Ta2VCN2 (Amm2) | LAK | electronic DOS in a window of about ±0.2 eV centered on the Fermi energy: 0.186 states/eV per atom
RuCo (R$\bar{3}$m) | optB88-vdW (remark: not the ground state) | electronic DOS in a window of about ±0.2 eV centered on the Fermi energy: 1.477 states/eV per atom | Fermi-surface average of v$_{F}$: 3.917 10⁵ m/s
ZrTaInC (P$\bar{6}$m2) | DFT-LDA | electronic DOS in a window of about ±0.2 eV centered on the Fermi energy: 0.356 states/eV per atom
TaSbS5 (I4mm) | DFT (PBE) | electronic DOS in a window of about ±0.2 eV centered on the Fermi energy: 0.435 states/eV per atom
Co2HfSi2 (I4/mmm), +0.8% biaxial strain in the (001) plane | DFT (PBEsol) | electronic DOS in a window of about ±0.2 eV centered on the Fermi energy: 0.547 states/eV per atom | elastic strain energy: 1.953 meV atom⁻¹ | average in-plane normal stress (+ tensile, − compressive): 2.688 GPa
Ti2S2SeTe (P3m1) | PBE+D3(BJ) | electronic DOS in a window of about ±0.2 eV centered on the Fermi energy: 0.378 states/eV per atom
CuAl$_{3}$ (R$\bar{3}$m) | AM05 | electronic DOS in a window of about ±0.2 eV centered on the Fermi energy: 0.413 states/eV per atom | Fermi-surface average of v$_{F}$: 9.208 10⁵ m/s
WCrP$_{4}$ (Cm), in the unit cell of WReP$_{4}$ | DFT (PBE) | electronic DOS in a window of about ±0.2 eV centered on the Fermi energy: 0.227 states/eV per atom
Cu$_{2}$CdSnO$_{4}$ (P$\bar{3}$m1) | DFT (PBEsol) (remark: doubtful) | electronic DOS in a window of about ±0.2 eV centered on the Fermi energy: 0.423 states/eV per atom
LaNiSi (I4$_{1}$md), (001) plane strained biaxially by -3% | WC | electronic DOS in a window of about ±0.2 eV centered on the Fermi energy: 0.787 states/eV per atom | elastic strain energy: 18.56 meV atom⁻¹ | average in-plane normal stress (+ tensile, − compressive): -4.847 GPa
IrAg (P$\bar{6}$m2) | DFT (PBE) | electronic DOS in a window of about ±0.2 eV centered on the Fermi energy: 1.236 states/eV per atom
ordered W$_{0.5}$Mo$_{0.5}$ (Cmmm), (010) plane strained biaxially by +3% | r2SCAN meta-GGA | electronic DOS in a window of about ±0.2 eV centered on the Fermi energy: 0.495 states/eV per atom | Fermi-surface average of v$_{F}$: 8.304 10⁵ m/s
TaRu$_{2}$ (Fd$\bar{3}$m), in the unit cell of TaFe$_{2}$ | DFT (PBEsol) | electronic DOS in a window of about ±0.2 eV centered on the Fermi energy: 0.909 states/eV per atom
TiTaNb$_{2}$N$_{4}$ (P3m1) | DFT (PBEsol) | electronic DOS in a window of about ±0.2 eV centered on the Fermi energy: 0.263 states/eV per atom
Ta$_{2}$TiC$_{3}$ (P$\bar{3}$m1) | DFT (PBEsol) | electronic DOS in a window of about ±0.2 eV centered on the Fermi energy: 0.311 states/eV per atom
NiAs-type niobium monosulfide (P6$_{3}$/mmc) | r2SCAN meta-GGA (remark: doubtful: it relaxed to a cell whose proportions differ from the given one's by over 8%) | electronic DOS in a window of about ±0.2 eV centered on the Fermi energy: 1.008 states/eV per atom | Fermi-surface average of v$_{F}$: 3.609 10⁵ m/s